rearranged form of bare β-Si3N4(0001), one impact of a neutral 5 eV O atom, incident along the normal, on a line that passes 1.78 Å from N 0.8 Å below the top and 0.46 Å from Si 1.9 Å below the top, slab at 0 K, at the moment of the greatest force on the projectile | r2SCAN+rVV10 on r2SCAN geometries (remark: not checked against measurements; one trajectory, not a mean) | potential energy V (zero for the slab at rest with the projectile far away): 3.39 eV
SiI4/m-HfO2(-111) (clean surface), non-dissociative adsorption, θ = 0.76 nm⁻² | RPBE-D3//r2SCAN+rVV10 (remark: not checked against measurements; at best metastable, as a reacted form is lower in r2SCAN+rVV10) | adsorption energy (negative if bound): -0.85 eV
tetragonal (P42/nmc) Hf0.5Zr0.5O2 with uncompensated vacancies on 3.12% of the O sites, clamped to the polar phase's (111) plane at +2% biaxial strain, in its own lowest orientation, one quasi-random Hf16Zr16O62 cell | r2SCAN meta-GGA (remark: not checked against measurements; the tetragonal cell is distorted, and is tetragonal only on average) | pseudocubic short-axis length: 5.097 Å
tetragonal P42/nmc Hf0.75Zr0.25O2 with Ge substituting 6.25% of the cations, zero pressure, one Hf23Zr7Ge2O64 SQS | r2SCAN meta-GGA (remark: the same calculation in r2SCAN+rVV10 missed its lab check) | relative energy with respect to the ferroelectric Pca2_1 phase: 11.8 meV per formula unit
regular O atom near the interface of amorphous SiO2 on rutile SnO2(101), 3.7 Å into the amorphous SiO2 from interface 1, total charge +1, reaction: O-H → H on another O, sought towards the channel's middle | HISS (remark: one path at one site in one model; a higher saddle may be missing; the reactants have a lower arrangement; not checked against measurements) | energy barrier from the initial state to the transition state: 0.58 eV
gaseous NiCl2(NHMe2), name: dichloro(dimethylamine)nickel | binary-encounter-Bethe (BEB) theory on G0W0 levels//ωB97X-D3(BJ) (remark: not checked against measurements) | σ_max (total electron-impact ionization): 18.0 Å² | E(σ_max) for electron-impact ionization: 81 eV
H/Si(110) at a coverage of one H on every top-layer Si atom, etch step (*Si)(*SiH)2SiF + H2O2(g) → (*SiH)2SiF(OH) + *Si(OH) (H2O2 breaking the Si-Si back bond), 1.25 nm² surface cell | RPBE//r2SCAN+rVV10 (remark: not checked against measurements) | energy of reaction (infinitely separated reactants to product): -3.88 eV
acid–base equilibrium [Ni(C2H3N3)2(H2O)4]²⁺ ⇌ H⁺ + [Ni(C2H2N3)(C2H3N3)(H2O)4]⁺ in aqueous medium, ligand, in any protonation state: 1,2,4-triazole | ωB97M-V/SMD//B3LYP-D4 with no outer waters and a literature proton hydration energy (remark: this method missed its lab check; the method's mean absolute error on like measurements is 4.1 log units) | pK_a at 25 °C: 5.1 | standard reaction Gibbs energy at 25 °C: 28.9 kJ/mol
Si2CN4 (Aea2), In on C's site | G0W0@r2SCAN + r2SCAN relaxation energies (remark: the host's gap may be too narrow; not converged with the cell's size; not checked against measurements) | ε(1+/2+) − Ev: 1.54 eV
decomposition of SiClI* into SiCl* and I* over Ni/Si-terminated NiSi(010) (lattice constants ordered b < a < c) | r2SCAN+rVV10//rev-vdW-DF2 (remark: not checked against measurements) | ΔEr (each adsorbed species calculated separately): -0.33 eV
Al8SbAs7 (F-43m), Mo on Al's site, an ordered alloy, on the 16e site with 3 As + 1 Sb neighbours at a mean 2.49 Å | HSE06 hybrid DFT (remark: less sure for a partly filled d or f shell; a charge may not be stable) | ε(1-/0) − Ev: 1.63 eV | Ec − ε(1-/0): 0.03 eV
clean Ru(0001), band of the symmetric Ru-C stretch of CH3 bonded to three Ru (one mode per cell) at the reacting site before the step Me* → CH2* + H* (earlier: Me is adsorbed alone), cell area 1.0 nm² | r2SCAN+rVV10 | average length of the stretching bonds: 2.286 Å | longitudinal interatomic force constant (Cartesian IFC) of the bond: 2.1 eV/Å²
threefold-coordinated Si atom bonded to two N and one O, close to the Si2N2O/Si(001) interface, 3.4 Å into the amorphous Si2N2O from interface 2, total charge 0, reaction: Si• + HF → Si-F + H | LC-ωPBE (remark: one path at one site in one model; the released atom ends up bonded, not free; an end point may not be fully relaxed; more than one step, with one saddle converged; not checked against measurements) | energy of the transition state with respect to the neutral dangling bond plus free HF: 1.72 eV
Pb substituting for W in free-standing monolayer 2H-WSe2 | HSE06 hybrid DFT (remark: a charge is only barely stable) | highest thermodynamically stable charge state: 1 e | lowest accessible stable charge state q: -2 e
cubic Y2O3, nitrogen atom occupying an oxygen lattice site (N_O), spin state with total moment 2 μB for defect charge +3 and 1 μB for defect charge +2 | DD-r2SCAN (remark: it has rearranged away from the named sites; one charge is never the lowest (negative U); such values missed their lab check) | full width at half maximum of the emission band at 0 K for electron capture at charge +3: 0.59 eV
the aqueous cleavage of the Si-O bond of Si(OH)3-OH by water (helped by NH4⁺), 3 further explicit waters, etchant at 1 mol/L, associative path | r2SCAN-D4/SMD//B3LYP-D4 (remark: this method missed its lab check) | ΔG‡ at 25 °C (maximum rise in G from the reactants or any prior minimum): 75.7 kJ/mol | log10 of the Eyring rate constant per bond (s⁻¹) at 25 °C and 1 M etchant: -0.5
bilayer of a-Al2O3 on top of a-InGaZn4O7, added F atom (bonded to 1 Al at 1.84 Å and 2 Zn at 2.07 to 2.21 Å; 0.3 Å into the amorphous Al2O3 from the interface) at an O vacancy with added F (charge +1; 0.3 Å into the amorphous Al2O3 from the interface) in a stack | HSE06 ΔSCF (remark: atoms' shifts narrowly missed their lab check; one small model of the interface) | core-level F 1s binding energy (on a scale that puts the mean O 1s line of the amorphous Al2O3 at 531 eV, calibrated to one measured line of each element): 686.27 eV
β-Ga2O3 (C2/m), Re on Ga's site, charge +3, spin 1/2, on the Ga site with 6 O at a mean 2.00 Å, about Cs symmetry, nucleus: Re with 6 O at 1.86 to 2.02 Å, part of the defect and with the most spin | DD-PBE0 on HSE06 geometries (remark: transition-metal guests' couplings missed their lab check; the orbital term is left out, and may be large) | anisotropic ¹⁸⁷Re hyperfine constant b (A∥ = a + 2b): -244 MHz
an intermediate of the gas-phase ligand exchange Co(EtCp)2 + AlH3 → CoH(EtCp) + AlH2(EtCp), doublet, with both the old and the new bonds | PBE0-D3(BJ)//ωB97X-D3(BJ) (remark: not checked against measurements) | enthalpy relative to the separated reactants at 298 K: -74.4 kJ/mol
Ge(100)-(2×1) surface made up of H–Ge–Ge–OH dimers with all OH groups on one side of the row, band of the antisymmetric Si-C stretch of CH3 bonded to Si (mixed with the rock of CH3 bonded to Si; one mode per cell) at the reacting site after the step O-H* + SiMe3(NMe2) → O-SiMe3* + HNMe2, cell area 1.3 nm² | DFT (PBEsol) (remark: the product may have lower forms) | average length of the stretching bonds: 1.867 Å
rutile SnO2, silver atom occupying a tin lattice site (Ag_Sn), charge -1, spin 1, about D2h symmetry, nucleus: O with 2 Sn at 2.02 Å and 1 Ag at 2.12 Å, 2.12 Å from the atom with the most spin, mean of 2 alike | HSE06 hybrid DFT | ¹⁷O A-tensor eigenvalue of smallest magnitude: -35.2 MHz | ¹⁷O principal hyperfine coupling constant (middle by magnitude): -35.8 MHz | ¹⁷O HFC principal value Aii (greatest in magnitude): -72.9 MHz | core contribution to the ¹⁷O Fermi contact term: 9.83 MHz
the gas-phase oxidative addition Mo(CH2CHCHCH2)2 + H2 → MoH2(CH2CHCHCH2)2 | PW6B95-D3(BJ)//ωB97X-D3(BJ) (remark: the same calculation in ωB97M-V missed its lab check on activation energies; a lower saddle may exist) | TS enthalpy at 298 K vs. separated reactants (triplet path, step 2 of 2): 16.7 kJ/mol
α-cristobalite SiO2(101) slab bearing 4.9 single silanols (≡Si-OH) per square nanometer of surface, band of the O-H stretch of weakly hydrogen-bonded OH bonded to Si (the higher in wavenumber of 2 such; one mode per cell) at the reacting site after the step Zn-O-H* + HfCl4 → Zn-O-HfCl3* + HCl (earlier: ZnMe2 binds at O-H and loses Me as CH4, then H2O replaces the grafted group's Me with OH, releasing CH4), cell area 1.6 nm² | DFT (PBEsol) (remark: the product may have lower forms) | average length of the stretching bonds: 0.976 Å
amorphous Ga-Zn oxide (Ga:Zn = 2:1), O atom (bonded to 2 Ga and 1 Zn at 1.82 to 1.98 Å) (the higher in coupling of 2 such), defect-free, quenched sample 3 | r2SCAN meta-GGA (remark: such values missed their lab check; a learned potential made the glass) | ¹⁷O quadrupolar coupling constant C_Q: 5.33 MHz | ηQ: 0.21
amorphous ZrSiO4, reaction Zr-O + NH3 → Zr-NH2 + H-O of one molecule with one Zr-O bond, at one 2.24 Å bond picked as typical, with the attacked Zr bonded to 6 O, and the leaving O to 1 Si and 2 Zr at angles of 106° and 129° to the bond | transition-state theory on r2SCAN+rVV10 (remark: not checked against measurements; a learned potential made the glass; other bonds change too; may be several orders of magnitude too high; the search is unsure in glasses with a metal; includes the molecule's move from another atom, where it may react more easily; the attacked bond doesn't fully break; no tunnelling or back reaction) | log₁₀ of the elementary-step rate constant in s⁻¹ once the molecule has reached the bond, at 25 °C: -47.3
AlP (F-43m) with C on 6.25% of the P sites (1.5×10²¹ cm⁻³), periodic array of neutral dopants, at the undoped r2SCAN lattice | r2SCAN meta-GGA (remark: the same calculation in HSE06 missed its lab check) | Δm*_opt/m*_opt due to SOC (undoped host, rigid bands, same p): 3 %
surface step Al(CH3O)(CH3)2* → Al(CH3O)(CH3)* + CH3* on Al-terminated ZrAl3(110) with the D0₂₃ structure | rev-vdW-DF2 (remark: this method puts whole depositions too far uphill) | ΔEr (each adsorbed species calculated separately): -0.10 eV
TiC (Fm-3m), Ta migration by the interstitial mechanism | optB86b-vdW on r2SCAN geometries (remark: not checked against measurements; a lower path may be missing) | activation energy for migration in three dimensions: 3.39 eV | solution energy at the highest saddle point, relative to bulk Ta: 10.96 eV | direct interstitial hopping barrier (no intermediate substitutional configuration): 0.59 eV
bare, unpassivated (100) TiN, C atom (bonded to F, and to N and 2 Ti of the surface) of intact adsorbed CF, at a coverage of 0.86/nm² | PBEsol ΔSCF on r2SCAN+rVV10 geometries (remark: its lab check passed, but had no case like this; at best metastable, as a reacted form is lower) | C 1s core-level binding energy relative to EF (calibrated against one experimental peak): 285.12 eV
the reaction MoO2(acac)2* → MoO(acac)2* + O* on Mo(110) precovered with 14.3 Zn per nm², 1.75 nm² cell, acac: acetylacetonate | harmonic transition-state theory on r2SCAN+rVV10//rev-vdW-DF2 (remark: the same calculation in rev-vdW-DF2 missed its lab check on clean surfaces' barriers; may be too fast, as any rise to the separated fragments isn't counted) | log10 of the rate constant of the forward reaction in s⁻¹ at 200 °C: -2.1 | log10 of the rate constant of the forward reaction in s⁻¹ at 300 °C: 0.4 | log10 of the rate constant of the forward reaction in s⁻¹ at 400 °C: 2.2 | log10 of the probability of reaction per surface impingement from the gas at 300 °C: 0.0
zinc-blende BP, Er incorporated on the B sublattice | HSE06 hybrid DFT | maximum stable charge state, q_max: 1 e | lower end of the stable charge-state range: 0.00 e
wurtzite AlN, complex of a missing aluminum atom and a hafnium atom occupying an aluminum lattice site (v_Al–Hf_Al), charge -1, spin 1/2, about C1 symmetry, nucleus: Al with 4 N at 1.87 to 1.89 Å, 1.87 Å from the atom with the most spin | PBEsol on HSE06 geometries (remark: the isotropic part lacks core polarization) | isotropic ²⁷Al HFCC: -21.7 MHz | ²⁷Al anisotropic hyperfine constant b (A∥ = a + 2b): 1.16 MHz